Computed values

compound; system; functional; remark; initial-state Ga 1s core-level shift (CLS) from the mean Ga binding energy in the defect-free film [eV]; initial-state gallium 1s core-electron binding energy minus that of the same atom without the defect [eV]
amorphous InGaZnO4 (cooled at 270 K/ps); "Ga atom (bonded to 4 O; 3.11 Å from the defect) at an O vacancy with one H 4.0 Å away (charge +1; as H on metal; the missing O was bonded to 1 In and 2 Zn; the metals nearest to the vacant site are Zn at 1.8 Å, In at 2.2 Å, Zn at 2.3 Å, In at 2.8 Å and Ga at 3.1 Å)"; r2SCAN meta-GGA; "not checked against measurements; a learned potential made the glass; includes a lasting rearrangement of the glass; without the cell's charged background, about 0.2 eV higher per unit of positive charge; with the core hole its sign may differ"; 0.01; 0.51